DFT results

At the EV93 level, tetragonal Co₅AlCu in I4mm, #107 shows a DOS near EF (about ±0.2 eV) of 1.031 states/eV per atom, a near-EF spin polarization of -66.77 % and a highest spin moment of any atom of 1.745 μB. According to optB88-vdW, tetragonal TiVAl in I4mm, #107 (with the lattice vectors of CoVAl) has a DOS near EF (about ±0.2 eV) of 1.304 states/eV per atom, an average electron speed at the Fermi level of 1.923 10⁵ m/s, a near-EF spin polarization of 22.01 % and a highest spin moment of any atom of 0.299 μB. At the hybrid DFT (HSE06) level, MnRe2O8 in P-3m1 (remark: not the ground state) shows a net magnetic moment μ of 0.5 μ_B/atom. At the WC level, monoclinic Li₂CaAsP in Cm, #8 (remark: doubtful: it includes the strain energy of another functional's geometry) shows a total-energy difference E − E(ordered I4mm) of -4.096 meV per atom.